Computed values

At the r²SCAN, of the electrons alone level, orthorhombic KCuThTe₃ (Cmcm, #63) shows a refractive index of 2.618.